First-principles data

GaN (P63mc), Cd on Ga's site at the threading edge (a-type) dislocation, Burgers vector 1/3⟨11-20⟩, line along [0001], glide plane (1-100), core structure: 5/7 ring, one defect per 10.4 Å of line; r²SCAN; distance between cadmium and its closest atom in the bulk, charge -1 2.18 angstrom; Lowdin charge of Cd, bulk defect in charge state -1 1.54 e